## In6AgZnAu4Y4La2 [Imm2]
DFT-PBEsol results
volume per atom: 22.9 A^3/atom

## Cu3TlS6 [Cmmm]
DFT-PBEsol results
volume per atom: 18.2 A^3/atom

## Zn3Pt5 [Cmmm], -1% [001] uniaxial strain
DFT-r2SCAN results
volume per atom: 14.5 A^3/atom

## germanium diselenide (GeSe2) [I-42d], under 8 GPa pressure
DFT (LDA) results
volume per atom: 21.0 A^3/atom